PBE0-D3(BJ) run on the gas-phase reaction Ir(dmp)3 → Ir(dmp)2 + dmp, dmp: 3-dimethylaminopropyl finished: initial-state Ir-C bond length for the ligand that is lost = 2.046 Å, initial-state Ir-N bond length for the ligand that is lost = 2.416 Å, Σ(Wiberg-Mayer bond orders) to the leaving ligand = 0.96, total Bader charge of the departing ligand in the reactant complex = -0.22 e, electronic dissociation energy to unrelaxed fragments = 450 kJ/mol